DFT results

| Crystal | Symmetry | System | Theory | Remark | Result |
|---|---|---|---|---|---|
| rutile GeO2 | P42/mnm | Sc on Ge's site, charge 0, spin 1/2, about Cs symmetry, nucleus: Sc with 6 O at 1.96 to 2.16 Å, part of the defect, 2.16 Å from the atom with the most spin | HSE | - | net spin on the atom (in its Voronoi cell) -0.008 electrons; net s spin on the atom (in its PAW sphere) -0.001 electrons; net p spin on the atom (in its PAW sphere) -0.003 electrons; net d spin on the atom (in its PAW sphere) -0.008 electrons |
| amorphous oxide with a metal composition of In:Ga:Zn = 1:1:2 | - | Zn atom (bonded to 4 O at 1.86 to 2.09 Å), quenched structure 7, no defects | LAK on r2SCAN geometries | such values missed their lab check; a learned potential made the glass | quadrupole coupling C_Q of ⁶⁷Zn -29.5 MHz |
| Al3 Ni2 | P-3m1 | freestanding 0.85-nm-diameter nanowire oriented along the [2-1-10] direction, 17 atoms per unit cell, composition Al10Ni7, T = 300 K, transport along the wire axis | r²SCAN | not checked against measurements | ballistic conductance 3.14 G₀; ballistic conductance per cross-sectional area 0.424 ×10¹⁵ S/m²; ratio to the bulk's ballistic conductance per area 0.745; ratio to the bulk's conductivity (at the same constant relaxation time) 0.270 |
| reactant-side complex (gas-phase protolysis, NbH3F2 + H2 → NbH4F + HF) | - | singlet spin state | ωB97X-D3(BJ) | - | Nb-F distance (bond that the reaction breaks) 1.85 Å; Nb-F Mayer bond order (bond that the reaction breaks) 0.96; H-H distance (bond that the reaction breaks) 0.77 Å; H-H Mayer bond order (bond that the reaction breaks) 0.89; Nb-H distance (bond that the reaction forms) 2.45 Å; Nb-H Mayer bond order (bond that the reaction forms) 0.10 |